PBE run on sodium vanadium sulfide NaVS2 (P-3m1) finished: ΔE_f = -1.03 eV atom⁻¹
WC run on barium zirconium titanium oxide Ba2ZrTiO6 (Fm-3m), started as R3m finished: ΔE_f = -3.45 eV atom⁻¹